Simulation summary

unsupported (0001) film of hexagonal (P-3m1) La2O3, 4 cation layers thick, indexed with a = 3.9 Å, b = 3.9 Å, c = 6.1 Å, (2×2) slab, each surface with 3 adsorbed HCl per 53 Å² by r2SCAN+rVV10 (remark: not checked against measurements; the film left that phase as it relaxed, and what it became depends on the search; the phase may yet survive in DFT) => excess stress per face along the cell's 7.86 Å edge (positive if tensile) -2.00 N/m, excess stress per face perpendicular to the cell's 7.86 Å edge (positive if tensile) -1.71 N/m, magnitude of the shear excess stress per face along the cell's 7.86 Å edge 0.53 N/m
the reaction Al(C2H5)2(acac)* → Al(C2H5)(acac)* + C2H5* on Al/Ru-terminated RuAl(110), acac: acetylacetonate by rev-vdW-DF2 => Al-C distance in the transition state (breaking bond) 2.60 Å, magnitude of the transition state's imaginary frequency (rigid slab) 122 cm-1, net Bader charge on the adsorbate in the transition state -0.95 e, zero-point correction to the forward barrier -0.03 eV
sulfur-doped 2H-MoSe2 (P63/mmc) at a doping level of 3.2×10²⁰ atoms/cm³ (1% Se-site substitution), 3D bulk layered phase, charge-neutral ordered dopants, undoped r2SCAN+rVV10 cell, 3m dopant site by r2SCAN+rVV10 (remark: not checked against measurements) => mean nearest-neighbor distance of S 2.408 Å, displacement of S from the lattice site 0.17 Å, mean nearest-neighbor distance of the replaced atom in the undoped host 2.530 Å
hydrolytic Si–Br bond cleavage by aqueous acid (H3O⁺) in the Si(SiH3)3–Br cluster model of halogen-etched Si, cluster-continuum, 1 added explicit waters, etchant at 1 M, addition–elimination via an adduct by ωB97M-V/SMD//B3LYP-D4 (remark: this method missed its lab check; no saddle was found, so a constrained structure stands in for it; with so few waters the separated reactants lie too high, so the etchant seems too reactive) => electronic energy of the first transition state relative to the separated reactants (Si-O forms) 29.8 kJ/mol, electronic energy of the second transition state relative to the separated reactants (Si-Br breaks) 59.8 kJ/mol
amorphous In-Ga oxide (In:Ga = 1:1), In atom (bonded to 4 O and 1 H; to 5 O without the defect; 1.84 Å from the defect) at an O vacancy holding one H (charge +1; as H on metal; the missing O was bonded to 1 In and 2 Ga; nearest metals Ga at 1.6 Å, In at 2.1 Å, Ga at 2.1 Å, In at 3.5 Å and Ga at 3.7 Å) by LAK on r2SCAN geometries (remark: such values missed their lab check, which had only other elements; a learned potential made the glass) => quadrupole coupling C_Q of ¹¹⁵In 244 MHz
gaseous SnCl3(NHtBu), name: (tert-butylamido)trichlorotin by G0W0@ωB97X-D3(BJ)//ωB97X-D3(BJ) (remark: not checked against measurements) => binding energy of occupied level 8 (counted from the highest, with levels of like energy grouped) 13.7 eV, binding energy of occupied level 9 (counted from the highest, with levels of like energy grouped) 14.4 eV, binding energy of occupied level 10 (counted from the highest, with levels of like energy grouped) 14.7 eV, binding energy of occupied level 11 (counted from the highest, with levels of like energy grouped) 15.7 eV, binding energy of occupied level 12 (counted from the highest, with levels of like energy grouped) 16.5 eV, binding energy of occupied level 13 (counted from the highest, with levels of like energy grouped) 17.3 eV
an extra K atom in amorphous Ta4N5, relaxed from the largest voids, mean over sites by r2SCAN meta-GGA (remark: this method missed its lab check; a learned potential made the glass; an estimate, as the glass settled further at some sites; single hops understate the barrier to diffusion) => solution energy at the easiest hop's saddle (against bulk K) 4.74 eV
dissociation of SiHCl3* into SiHCl2* and Cl* on the Si-terminated C54 TiSi2(111) surface precovered with 13.2 F atoms/nm², 1.36 nm² of surface per periodic cell by harmonic transition-state theory on RPBE//rev-vdW-DF2 (remark: the surface itself rearranges; counts from the reactant's rearranged layer; the search may have missed a lower arrangement of the layer; may include a further rebuilding of the surface; the layer is metastable; may be too fast, as any rise to the separated fragments isn't counted; further bonds break past the saddle) => log10 of the reaction probability per collision from the gas (300 °C, if the layer doesn't block it) -33.8